| formula | theory | smallest bond length between Ti of the adsorbate and Si of the surface [Å] | nearest-neighbor distance from adsorbate Ti to surface Ti [Å] | smallest bond length between C of the adsorbate and Si of the surface [Å] | largest Ti-C bond length inside the adsorbate [Å] | largest C-H bond length inside the adsorbate [Å] |
|---|---|---|---|---|---|---|
| Ti(CH3)2 adsorbate on the silicon-terminated (111) face of TiSi2 in the C54 structure | rev-vdW-DF2 | 2.58 | 2.72 | 1.99 | 2.55 | 1.11 |